First-principles data

Crystal & Symmetry & Method & Remark & Result \\
\hline
HfGe₂TiO₈ & Cmmm, No. 65 & PET-OMAD-S (machine-learned potential) & without LO-TO splitting & highest zone-center phonon frequency 795 cm-1 \\
Rb₃AuC₄N₄ & R3c, No. 161 & PBEsol & - & volume 22.1 Å³/atom \\